Simulation summary

rock salt lanthanum monotelluride by r2SCAN+rVV10 => energy of formation -1.84 eV/atom; vs experiment: formation enthalpy -279.2 kJ/mol, or -1.447 eV/atom (298 K, Knudsen effusion mass spectrometry)
RePd2 [P-3m1, No. 164] by r2SCAN+rVV10 => energy of formation 0.06 eV/atom
Bi2ScO4I [P4/mmm, No. 123] by r2SCAN+rVV10 => energy of formation -2.04 eV/atom
chalcopyrite GaAs0.5P0.5 [I-42d, No. 122] by r²SCAN => energy of formation -0.48 eV/atom
Y3Cd2Ga4Si2 [P-3m1, No. 164] by r²SCAN => energy of formation -0.52 eV/atom
SnNb2O6 (tin niobate) [R3, No. 146] by r²SCAN => energy of formation -2.48 eV/atom
Ag19Te2 [P-4m2, No. 115] by r2SCAN+rVV10 => energy of formation 0.02 eV/atom
HgMoTe2 [P-6m2, No. 187] by optB86b-vdW => energy of formation -0.18 eV/atom
Hf4VTe4 [I4/m, No. 87] by PBEsol => energy of formation -0.64 eV/atom
Re6C2N [P-62m] by r²SCAN => energy of formation -0.09 eV/atom
SnV2Br6 [P2/m, No. 10] by r²SCAN => energy of formation -1.07 eV/atom
Li2La3C [I4/mmm, No. 139] by r²SCAN => energy of formation 0.06 eV/atom
BaZnSe2 [Pnma, No. 62] by r²SCAN => energy of formation -1.58 eV/atom
Li3MgNbO5 [P-1, No. 2] by r²SCAN => energy of formation -2.69 eV/atom
anti-Ruddlesden–Popper Ca4Bi2O by r2SCAN+rVV10 => energy of formation -1.76 eV/atom
Hf2FeH2 [I4/mmm, No. 139] by r²SCAN => energy of formation -0.38 eV/atom
La2ZrTe4Se [Pnma, No. 62] by r2SCAN+rVV10 => energy of formation -1.69 eV/atom
BaSc8As4Se6 [Cmcm, No. 63] by r²SCAN => energy of formation -1.86 eV/atom
LiY7Ir16O48 [Cm, No. 8] by r²SCAN => energy of formation -1.57 eV/atom
Sc15VRu8OsPt7 [R3m, No. 160] by PBEsol => energy of formation -0.84 eV/atom
Nb2Sn2C [R-3m] by r2SCAN+rVV10 => energy of formation -0.34 eV/atom
K2AcF5 [Cmcm, No. 63] by r²SCAN => energy of formation -3.67 eV/atom
MgZrF6 (magnesium hexafluorozirconate) [R-3, No. 148] by r²SCAN => energy of formation -3.99 eV/atom
TaWSe4 [P-3m1, No. 164] by r2SCAN+D4 => energy of formation -0.74 eV/atom